Simulation summary

a free-standing (101) film of 8 cation layers cut from polar orthorhombic (Pca21) ZrO2, polar axis c, with 5 H2O taken up on each face per 37 Å² cell | r²SCAN+rVV10 (remark: not checked against measurements; the bare film is only metastable; it may have no barrier to the lower form; some molecules are loosely bound and turn easily; sensitive to the arrangement of H; only metastable) | ionization energy shift with respect to the bare film (referenced to the bulk band edge, average of both faces): -0.19 eV
free-standing (011) slab of polar orthorhombic (Pca21) HfO$_2$ with 8 cation layers, polar axis c, with 1 × (O added as a peroxide) on each face per 37 Å² cell | HSE06 on r²SCAN+rVV10 geometries (remark: not checked against measurements; the bare film is only metastable; it may have no barrier to the lower form; only metastable) | ionization energy shift with respect to the bare film (referenced to the bulk band edge, average of both faces): 0.23 eV